Calculated properties

monoclinic Nb₂O₃Br₃ (No. 5) by r²SCAN+rVV10 => density-of-states mass of the electrons 2.69 mₑ, electron mass in the lightest direction 0.35 mₑ, electrons' distance to the next band at their edge 0.30 eV, density-of-states mass of the holes 11.17 mₑ, hole mass in the lightest direction 3.99 mₑ, hole mass in the heaviest direction 40.77 mₑ
hexagonal Sc₂AsTe (No. 194) by DFT (r2SCAN) => calculated band gap 0.00 eV
Li3BaHg2 (P6/mmm) by DFT (r2SCAN) => ratio of the second-greatest to the greatest of the three principal plasma energies 0.78
orthorhombic AgHgGaSe₃ (No. 20) by DFT (r2SCAN) => energy of formation -0.45 eV per atom